DFT results

Task: estimate the HSE06 hybrid DFT result for SbInPAs [R3m] (P = 2 GPa).
Answer: calculated band gap 0.00 eV

Q: What does HSE12 give for BaMg2AsBi [Cm] (Cm order with 61% unlike pairs)?
A: The calculated band gap is 1.54 eV.

Q: What does r2SCAN0 give for ordered GeSe0.5Te0.5 [Cm] ((001) biaxial strain, ε∥ = +3%, ε⊥ = 0)?
A: The calculated band gap is 1.52 eV.

Experiment gives unstrained In2Ge2O7 (C2/m) a band gap of 4.43 eV.
Task: estimate the DFT (PBEsol) result for cubic In2Ge2O7 ([110] axis strained uniaxially by +2.4%).
Answer: calculated band gap 1.29 eV

Q: What does HISS give for CoCaF6 [R-3m] (remark: doubtful: the run may have ended in a false, metastable or unconverged electronic or spin state)?
A: The calculated band gap is 0.00 eV.

Q: What does HSE06 hybrid DFT give for post-aragonite CaCO3 [Pmmn] (P = 8 GPa)?
A: The calculated band gap is 6.33 eV.

Q: What does DD-RSH-CAM give for CoSCl [C2/m]?
A: The calculated band gap is 3.01 eV.

Task: estimate the r2SCAN meta-GGA result for TiRu6Ge6 [P6/mmm] (on the lattice of TiCo6Ge6).
Answer: calculated band gap 0.00 eV